| Compound | Space group | Case | Functional | Remark | Work function φ [eV] |
|---|---|---|---|---|---|
| orthorhombic Rh3Sr2Sb4 | Fmmm | (110)-oriented surface, thickness t = 10.3 Å | vdW-DF3-opt2 | - | 3.95 |
| Ba2PtPd | P21/m | (100) surface, 5.7 Å film | TM | - | 1.90 |
| In2Te | - | slab model of the (110) surface, ~12 Å thick, outermost In replaced by Tl | DFT (PBEsol) | - | 4.14 |
| hexagonal NiMg | P63/mmc | (10-10)-oriented surface, thickness t = 8.6 Å | HSE06 hybrid DFT | - | 3.88 |
| Sr2Pd | I4/mcm | (101) surface, 7.6 Å film | r²SCAN+SOC | doubtful: the cell's symmetry or starting geometry may have kept it from a lower structure | 2.68 |
| tetragonal AlAgAu2 | P4/mmm | (110)-oriented surface, thickness t = 4.4 Å | AM05 | - | 4.34 |
| tetragonal Mo5V4 | I4/mmm | (110)-oriented surface, thickness t = 19.4 Å | HSE06 hybrid DFT | - | 4.70 |
| monoclinic V2NiS4 | C2/m | (001)-oriented surface, thickness t = 5.2 Å | DFT (PBEsol) | - | 5.25 |
| La2PdNiCu | P21/m | (110) surface, 14.1 Å film | DFT (PBEsol) | - | 2.92 |
| LuHCl | - | nanosheet | optB88-vdW | - | 3.30 |
| molybdenum dioxide | - | slab model of the (110) surface, ~10 Å thick, outermost O replaced by Se | DFT (PBEsol) | - | 4.76 |
| Ti4MoN4 | I4/m | (101) surface, 10.7 Å film | HISS | - | 2.90 |
| tetragonal PtRh2Sc3 | P4/mmm | (110)-oriented surface, thickness t = 9.1 Å | DFT (PBEsol) | - | 3.98 |
| ScRu2CoGa4 | R-3m | (11-20) surface, 10.6 Å film | DFT (PBEsol) | - | 4.54 |
| ZnPd2Sc3 | - | slab model of the (110) surface, ~9 Å thick | HSE06 hybrid DFT | - | 3.56 |
| trigonal Zr4Sb2AsP | P-3m1 | (11-20)-oriented surface, thickness t = 5.7 Å | r2SCAN meta-GGA | - | 4.03 |
| hexagonal GaPdLa | P-62m | (10-10)-oriented surface, thickness t = 18.6 Å | optB88-vdW | - | 2.72 |
| TlRuOCl4 | - | nanosheet | HSE06 hybrid DFT | - | 6.92 |
| tetragonal germanium phosphide | I4mm | (110)-oriented surface, thickness t = 12.5 Å | HISS | doubtful | 4.58 |
| VMoAs4 | Cm | (010) surface, 9.8 Å film | DFT-LDA | - | 4.77 |
| orthorhombic Al5Ni2Co2Ru | Amm2 | (010)-oriented surface, thickness t = 4.0 Å | HSE06 hybrid DFT | doubtful | 4.54 |
| rhombohedral BiSn2Zn | R3m | (11-20)-oriented surface, thickness t = 8.7 Å | DFT (PBEsol) | - | 4.08 |
| rhombohedral CuRh3 | R-3m | (11-20)-oriented surface, thickness t = 6.7 Å | BEEF-vdW | - | 4.79 |
| monoclinic Al9Nb2Ta | C2/m | (100)-oriented surface, thickness t = 4.3 Å | DFT (PBEsol) | - | 4.26 |
| NiNb2S4Se2 | - | Sb substituting for S (next to 3 Nb) in a sheet, 1 in 12 | BEEF-vdW | doubtful | 5.29 |
| tetragonal CuRhMg4 | I422 | (100)-oriented surface, thickness t = 9.5 Å | DFT (PBEsol) | - | 3.44 |
| tetragonal MnW3V4 | P4/mmm | (110)-oriented surface, thickness t = 6.4 Å | DFT-LDA | - | 4.67 |
| hexagonal PtLuP | P-6m2 | (11-20)-oriented surface, thickness t = 6.1 Å | r2SCAN meta-GGA | - | 4.26 |
| tetragonal Ru4NbHf5 | P4/mmm | (110)-oriented surface, thickness t = 9.1 Å | HSE06 hybrid DFT | - | 4.30 |
| Ir2Y5 | - | slab model of the (001) surface, ~7 Å thick | r2SCAN meta-GGA | - | 3.12 |
| Al2GaV5 | - | slab model of the (100) surface, ~9 Å thick ({110} of the parent tetragonal lattice) | DFT-LDA | - | 4.70 |
| tetragonal CuAgSb | P4/nmm | (001)-oriented surface, thickness t = 12.6 Å | WC | - | 4.48 |